According to r2SCAN, Tl3AgF6 (C2/m) has an electric field gradient (EFG) V_zz at silver nuclei of 3.16 ×10²¹ V/m² and an asymmetry parameter of the electric field gradient at Ag of 0.39.

According to r2SCAN, Ca3Pt8Sb (R3m) has an electric field gradient (EFG) V_zz at antimony nuclei of 1.06 ×10²¹ V/m², an asymmetry parameter of the electric field gradient at Sb of 0.00, a Sb NQCC (absolute value) of 14.0 MHz and a highest pure quadrupole resonance frequency of antimony of 4.19 MHz.

At the r2SCAN level, MgCo5Al4 (P4/mmm) shows an electric field gradient (EFG) V_zz at magnesium nuclei of 0.06 ×10²¹ V/m², an asymmetry parameter of the electric field gradient at Mg of 0.11, a Mg NQCC (absolute value) of 0.304 MHz and a highest pure quadrupole resonance frequency of magnesium of 0.091 MHz.

At the r2SCAN level, SrPt (Cmcm) shows an electric field gradient (EFG) V_zz at strontium nuclei of -2.51 ×10²¹ V/m², an asymmetry parameter of the electric field gradient at Sr of 0.69, a Sr NQCC (absolute value) of 18.5 MHz and a highest pure quadrupole resonance frequency of strontium of 2.97 MHz.

At the r2SCAN level, Pd6GaAl (P4/mmm) shows an electric field gradient (EFG) V_zz at gallium nuclei of 0.35 ×10²¹ V/m², an asymmetry parameter of the electric field gradient at Ga of 0.00, a Ga NQCC (absolute value) of 1.45 MHz, a highest pure quadrupole resonance frequency of gallium of 0.723 MHz, an electric field gradient (EFG) V_zz at aluminum nuclei of -0.12 ×10²¹ V/m² and an asymmetry parameter of the electric field gradient at Al of 0.00.

According to r2SCAN, Cu2AuSi (Pnma) has an electric field gradient (EFG) V_zz at copper nuclei of 1.02 ×10²¹ V/m², an asymmetry parameter of the electric field gradient at Cu of 0.55, a Cu NQCC (absolute value) of 5.42 MHz, a highest pure quadrupole resonance frequency of copper of 2.84 MHz, an electric field gradient (EFG) V_zz at silicon nuclei of 2.81 ×10²¹ V/m² and an asymmetry parameter of the electric field gradient at Si of 0.79.

At the r2SCAN+U+rVV10 level, BaMnSn2Br8 (P-1) shows an electric field gradient (EFG) V_zz at barium nuclei of -9.34 ×10²¹ V/m², an asymmetry parameter of the electric field gradient at Ba of 0.10, a Ba NQCC (absolute value) of 53.3 MHz, a highest pure quadrupole resonance frequency of barium of 26.7 MHz, an electric field gradient (EFG) V_zz at manganese nuclei of -1.84 ×10²¹ V/m² and an asymmetry parameter of the electric field gradient at Mn of 0.91.

At the r2SCAN+rVV10 level, CeMgI6 (P-31m) shows an electric field gradient (EFG) V_zz at magnesium nuclei of -0.33 ×10²¹ V/m², an asymmetry parameter of the electric field gradient at Mg of 0.00, a Mg NQCC (absolute value) of 1.59 MHz, a highest pure quadrupole resonance frequency of magnesium of 0.477 MHz, an electric field gradient (EFG) V_zz at iodine nuclei of -17.3 ×10²¹ V/m² and an asymmetry parameter of the electric field gradient at I of 0.74.

At the r2SCAN level, MgPt2In2 (Pmmn) shows an electric field gradient (EFG) V_zz at magnesium nuclei of 1.14 ×10²¹ V/m², an asymmetry parameter of the electric field gradient at Mg of 0.87, a Mg NQCC (absolute value) of 5.49 MHz and a highest pure quadrupole resonance frequency of magnesium of 1.48 MHz.

According to r2SCAN, BaPt2Al5 (Immm) has an electric field gradient (EFG) V_zz at barium nuclei of 12.4 ×10²¹ V/m², an asymmetry parameter of the electric field gradient at Ba of 0.42, a Ba NQCC (absolute value) of 71.0 MHz and a highest pure quadrupole resonance frequency of barium of 36.5 MHz.

At the r2SCAN level, Y2Ni2Sn3 (Cmcm) shows an electric field gradient (EFG) V_zz at nickel nuclei of -1.72 ×10²¹ V/m², an asymmetry parameter of the electric field gradient at Ni of 0.64, a Ni NQCC (absolute value) of 6.75 MHz and a highest pure quadrupole resonance frequency of nickel of 3.59 MHz.

According to r2SCAN, YNiIrSi2 (I-4m2) has an electric field gradient (EFG) V_zz at yttrium nuclei of -1.91 ×10²¹ V/m², an asymmetry parameter of the electric field gradient at Y of 0.00, an electric field gradient (EFG) V_zz at nickel nuclei of -2.31 ×10²¹ V/m², an asymmetry parameter of the electric field gradient at Ni of 0.00, a Ni NQCC (absolute value) of 9.05 MHz and a highest pure quadrupole resonance frequency of nickel of 4.52 MHz.